{"compound": "reaction Mo((CH3)3CN)2(N(CH3)2)2* + O* → Mo((CH3)3CN)2(CH3NCH2)(N(CH3)2)* + OH* on Mo(110) precovered with 9.1 O per nm²", "system": "A = 1.75 nm²", "method": "rev-vdW-DF2", "remark": "this method missed its lab check on clean surfaces' barriers; the clean surface's cell may differ in width", "transition-state energy relative to that on the clean surface, both referenced to the gas phase [eV]": 2.11}
{"compound": "reaction Ru(C2H5)Cp(CO)2* + O* → Ru(C2H5)Cp(CO)* + CO2* on Ru(0001) precovered with 7.5 O per nm²", "system": "A = 1.59 nm²", "method": "RPBE//rev-vdW-DF2", "remark": "the clean surface's value is doubtful; the barrier may be too low, as DFT didn't follow the whole path; the clean surface's cell may differ in width", "transition-state energy relative to that on the clean surface, both referenced to the gas phase [eV]": 1.97}
{"compound": "reaction RhCp(CO)2* → RhCp(CO)* + CO* on Rh(111) precovered with 1.3 (Cp) per nm²", "system": "A = 1.57 nm²", "method": "rev-vdW-DF2", "remark": "this method missed its lab check on clean surfaces' barriers; the clean surface's value is doubtful", "transition-state energy relative to that on the clean surface, both referenced to the gas phase [eV]": 0.01}
{"compound": "reaction Ir(EtCp)(cod)* → Ir(cyclo[CCH2CH2CHCHCH2CH2CH])(EtCp)* + H* on Ir(111) precovered with 3.7 NH per nm²", "system": "1.61 nm² cell, cod: 1,5-cyclooctadiene", "method": "optB88-vdW//rev-vdW-DF2", "remark": "the same calculation in rev-vdW-DF2 missed its lab check on clean surfaces' barriers; the search may have missed a lower arrangement of the layer; it binds differently on the clean surface", "transition-state energy relative to that on the clean surface, both referenced to the gas phase [eV]": 0.29}